Computed values

Q: What does rev-vdW-DF2 give for H2 adsorbed on Ru(0001) precovered with 2.5 (Cp) per nm² (1.59 nm² cell) (remark: an adsorbed state may be short-lived)?
A: The net Bader charge on the adsorbate is -0.11 e, the work function change on adsorption is -0.09 eV and the highest harmonic wavenumber of the adsorbate is 2016 cm-1.

Task: estimate the r2SCAN+rVV10 result for S adatom on amorphous SiO₂ with 4.1 OH/nm² (adsorbate loading of 0.69 per nm²) (remark: one small patch, and a learned potential made the glass; the surface is metastable, as it has a lower form; a bond of the surface opens).
Answer: net Bader charge on the adsorbate -0.18 e, vacuum level shift on adsorption -0.01 eV and magnitude of the adsorbate's Hirshfeld spin moment 0.00 μB

Task: estimate the rev-vdW-DF2 result for MoCp(CO)(NO) adsorbed on Mo(321) (remark: some starts fell apart, so it may be short-lived).
Answer: net Bader charge on the adsorbate -2.28 e, work function change on adsorption (one adsorbate per 1.67 nm²) -0.25 eV and highest harmonic wavenumber of the adsorbate 3159 cm-1

Q: What does rev-vdW-DF2 give for CO on Co/Si-terminated CoSi(100) in the presence of preadsorbed silicon (13.7 × 10¹⁴ atoms/cm²) (periodic surface cell of 1.17 square nanometres) (remark: an adsorbed state may be short-lived)?
A: The net Bader charge on the adsorbate is -1.01 e, the work function change on adsorption is 0.29 eV and the highest harmonic wavenumber of the adsorbate is 1713 cm-1.

Task: estimate the r2SCAN+rVV10 result for InMe3 adsorbed on Si(100)-(2×1), with one Cl on each dimer atom (molecularly adsorbed at 0.85 per nm²) (remark: at best metastable, as a reacted form is lower in r2SCAN+rVV10).
Answer: net Bader charge on the adsorbate 0.00 e and vacuum level shift on adsorption 0.13 eV

Task: estimate the rev-vdW-DF2 result for N atom adsorbed on the Ir(211) surface.
Answer: net Bader charge on the adsorbate -0.68 e, work function change on adsorption (one adsorbate per 1.09 nm²) 0.16 eV and highest harmonic wavenumber of the adsorbate 611 cm-1

Task: estimate the r2SCAN+rVV10 result for H₂O/hydroxylated m-HfO₂(001), bridging OH density 7.6 nm⁻² (molecularly adsorbed at 0.95 per nm²).
Answer: net Bader charge on the adsorbate 0.02 e and vacuum level shift on adsorption -0.24 eV

Task: estimate the rev-vdW-DF2 result for Rh(acac)(CO)2 adsorbed on Rh(111) precovered with 6.4 CH3 per nm² (1.57 nm² cell, acac: acetylacetonate).
Answer: net Bader charge on the adsorbate -0.45 e, work function change on adsorption -0.11 eV and highest harmonic wavenumber of the adsorbate 3113 cm-1